First-principles data

W₃Nb₅(1 1 0) surface (P4/mmm) by r2SCAN -> work function 4.60 eV
GeTe (germanium telluride) (Cmcm), (1 1 0) surface by r²SCAN+D4 -> work function 4.22 eV [measured: GeTe (R3m): work function 4.8 eV (2e+20 carriers per cm³, p-type, from Al-Al2O3-GeTe junction, tunnelling)]
CaCu5-type Pt₅Sr(303̄1) surface by r2SCAN -> work function 4.37 eV
Pt₂Mg₅K(0 1 3) surface (Immm) by r²SCAN+rVV10 -> work function 3.38 eV
NaAu2Si (Pnma), (101) surface by r2SCAN -> work function 3.50 eV
WTi₃C₄(011̄8) surface (R3̄m) by r²SCAN+rVV10 -> work function 4.02 eV
MoZr₅(1 0 0) surface (C2/m) by r2SCAN -> work function 3.17 eV
Ag₂Te₂S(2 0 1̄) surface (C2/m) by r²SCAN+rVV10 -> work function 5.12 eV
HfTaC (Pnma), (011) surface by r2SCAN -> work function 3.49 eV
Ga₈Au₃Tb₃(1 1 2) surface (Immm) by r2SCAN -> work function 3.95 eV
ZrTa2Pd9 (I4/mmm), (116) surface by r2SCAN -> work function 4.77 eV
Co₉Si₄B₂(1 1 0) surface (I4̄2m) by r2SCAN -> work function 5.00 eV
LaGeBi(1 1 1) surface (Cmcm) by r²SCAN+rVV10 -> work function 3.69 eV
Rh₄Ru(1 2 1) surface (I4/m) by r2SCAN -> work function 5.10 eV
Ga₆Ni₄Nd(112̄0) surface (P6̄m2), nonmagnetic calculation by r2SCAN -> work function 4.26 eV
ZnRuNb₆(2 1 0) surface (Pm3̄) by r2SCAN -> work function 4.00 eV
pyrite-type PtBi2 (Pa-3), (100) surface by r2SCAN -> work function 4.27 eV
YLa₂O₃(1 0 1̄) surface (C2/m) by r²SCAN+rVV10 -> work function 2.82 eV
Al₅V₄(0 0 1) surface (C2/m) by r2SCAN -> work function 4.03 eV
LaScSb (I4/mmm), (001) surface by PBEsol -> work function 2.50 eV
Hf₂Ge(1 1 1) surface (I4/mcm) by r²SCAN+rVV10 -> work function 3.96 eV
Nb₄CuTe₂Se₆(1 0 0) surface (C2/m) by r²SCAN+D4 -> work function 5.30 eV
SmRh3C (Pm-3m), (111) surface by r2SCAN -> work function 4.26 eV
Pt₅Sc₆(1 2 3) surface (Immm) by r²SCAN+rVV10 -> work function 3.68 eV